Calculated properties

SnNa2GeSe4 (#31) by r²SCAN+rVV10 -> calculated lowest direct bandgap including spin-orbit interaction 1.51 eV
Al4InTe7 (#31) by r²SCAN+rVV10 -> Te 5p electron count per atom (filled states) 4.4, VBM-referenced center of mass of the occupied Te 5p partial DOS -2.40 eV
PtZnO3 (#148) by r²SCAN -> mn* parallel to the (001) plane 1.5 m_e, conduction-band effective mass along c 1.0 m_e
SbAsP2 (#8), 121Sb Mössbauer spectrum by r²SCAN+rVV10 -> chemical isomer shift of antimony with respect to InSb -3.05 mm/s, Sb quadrupole coupling constant 8.45 mm/s, electric field gradient (EFG) Vzz at antimony nuclei -19.3 ×10²¹ V/m², ηQ(Sb) 0.11